Calculated properties

Formula  Space group  Case  Theory  Mean atomic volume [A^3/atom]
Ni3Cu3Sn2  R3m  at 3 GPa  r²SCAN  13.0
Ga5AsSb4  Imm2  -1.5% uniaxial strain along [100]  MACE-MPA-0 (machine-learned potential)  28.4